a-SiO2 with a surface OH coverage of 4.1 per nm², reaction [C6H4N3]* + MoCl5 → Cl* + [C6H4N3]MoCl4 at a full inhibitor layer of benzotriazole (bound by benzotriazole + OH* → C6H4N3* + H2O; 2.1 per nm²), 1.45 nm² cell; r2SCAN+rVV10 (remark: not checked against measurements; from a constrained structure, not a true saddle; one patch of a glass that a learned potential made; the slab has a lower form); saddle-point energy relative to the isolated reactants 1.05 eV; ETS − EIS, with the adsorbed state as initial state (IS) 2.01 eV